{"compound": "Al2NP", "space_group": "P3m1", "system": "(11-20) surface plane, 5.2 Å film", "method": "LDA", "specific surface energy [J/m2]": 0.9}
{"compound": "Cd3ZnSeTe3", "space_group": "R3m", "system": "Cu substituting for Cd (site 3 of 3), 1 in 12", "method": "PET-OMat-S (machine-learned potential)", "substitution energy E_sub [eV]": 0.9}
{"compound": "TaNbN2", "space_group": "P-6m2", "system": "neutral vacant N site (Va(N)), 36-atom cell, from the pure elements", "method": "MACE-MPA-0 (machine-learned potential)", "formation energy E_f [eV]": 3.4}
{"compound": "Pt2GeSi", "space_group": "P21/m", "system": "(010) surface plane, 7.3 Å film", "method": "PBE", "work function Φ [eV]": 4.7}
{"compound": "Ba2S3", "space_group": "I41md", "system": "(110) surface plane, 8.3 Å film", "method": "LDA", "remark": "doubtful: it includes the strain energy of another functional's geometry", "specific surface energy [J/m2]": 0.5}
{"compound": "HfTiSi2", "space_group": "Pmn21", "method": "PBEsol", "density of states within about 0.4 eV of the Fermi energy [states/eV per atom]": 0.345}
{"compound": "TaMoN", "space_group": "P4/nmm", "system": "(100) surface, 7.7 Å film", "method": "PET-MAD-S 1.6 (machine-learned potential)", "specific surface energy [J/m2]": 3.4}
{"compound": "Cd2Zn3S3Te2", "space_group": "R3m", "method": "PBE", "cell volume per atom [A^3/atom]": 26}
{"compound": "InGa4P5", "space_group": "Imm2", "system": "neutral vacant Ga site (Va(Ga)) (site 1 of 2), 30-atom cell, from the pure elements", "method": "PBE", "formation energy E_f [eV]": 4.2}
{"compound": "Ru3Pt", "space_group": "Imm2", "system": "(100) surface plane, 4.1 Å film", "method": "PBEsol", "density of states within about 0.2 eV of the Fermi energy [states/eV per atom]": 1.580}
{"compound": "In2BP2As", "space_group": "I-4m2", "system": "(100) surface, 7.6 Å film", "method": "r2SCAN", "work function Φ [eV]": 4.6}
{"compound": "Ta2WS6", "space_group": "Cm", "system": "sheet, 2 layers", "method": "PBEsol", "density of states within about 0.2 eV of the Fermi energy [states/eV per atom]": 0.525}
{"compound": "Si3C2Ge", "space_group": "Imm2", "system": "(100) surface, 6.4 Å film", "method": "PBEsol", "specific surface energy [J/m2]": 1.6}
{"compound": "SnGeSi8C10", "space_group": "Pm", "method": "PET-MAD-S 1.6+D3(BJ) (machine-learned potential)", "formation enthalpy [eV atom⁻¹]": -0.1}
{"compound": "epsilon-FeSi-type nickel monosilicide", "system": "neutral vacant Ni site (Va(Ni)), 32-atom cell, Si-rich", "method": "PBEsol", "formation energy E_f [eV]": 0.2}
{"compound": "NiCdSb4", "space_group": "P21/c", "method": "PBE", "cell volume per atom [A^3/atom]": 25}